Computed values

Compound & Space group & System & Theory & Remark & Result \\
\hline
gas-phase dissociation Y(NH2)(OiPr)2⁺ → Y(NH2)(OiPr) + OiPr⁺ (rearranged) & - & - & ωB97M-V//ωB97X-D3(BJ) & not checked against measurements & D(0 K) 2.56 eV \\
P21/c HfO$_{2}$ with 6.25% of the cations replaced by Y and 6.25% by Nb & - & epitaxially strained to the (001) plane of the polar phase at +2% biaxial strain, in its own lowest-energy orientation, single Hf$_{28}$Y$_{2}$Nb$_{2}$O$_{64}$ SQS & r2SCAN+rVV10 & - & σ$_{in}$-plane, mean (+ tensile, − compressive) -0.2 GPa \\
cubic gallium arsenide & F$\bar{4}$3m & Mn_Ga at the Ga core of the Frank partial bounding an intrinsic stacking fault, b = 1/3⟨111⟩, ξ = ⟨110⟩, SF plane (111), best core geometry from the search, supercell length 16.0 Å per defect along the line & r2SCAN & this method missed its lab check in Si & defect–dislocation binding energy for q = 0, positive for attraction 0.69 eV \\
ScAl & Pm-3m & free-standing 0.72 nm thick (110) film, 3 atomic layers & RPBE on rescaled r2SCAN geometries & this method missed its lab check on elements' work functions & electron work function 3.81 eV \\